{"formula": "Zn vacancy containing extra H near the interface of amorphous HfO2 on amorphous InGaZn4O7", "case": "2.2 Å from interface 1 on the amorphous InGaZn4O7 side", "xc": "r2SCAN", "remark": "one site in one model; includes a wider rearrangement of the stack; the passivant doesn't stay bonded at the defect; its depth differs with its charge; not checked against measurements", "binding energy relative to interstitial H 5.8 Å into amorphous InGaZn4O7, bound positive, midgap Fermi level of amorphous InGaZn4O7 [eV]": 0.84, "binding energy (positive if bound) relative to interstitial H 5.8 Å into the amorphous InGaZn4O7, Fermi level at the CBM of amorphous InGaZn4O7 [eV]": 0.84}